According to a mean-field microkinetic model on optB88-vdW//rev-vdW-DF2 (worse than guessing on published processes), thermal ALD of Ir on Ir(111) from Ir(MeCp)(chd), then N2O (doses: 10 Pa for 2 s then 100 Pa for 10 s, with 5 s purges, chd: 1,3-cyclohexadiene) (remark: this model missed its lab check; the model has no sink for the precursor's carbon, so any that stays limits growth; self-limited growth) has a net Ir atom uptake per ALD cycle at 300 °C of 2.7 atoms/nm².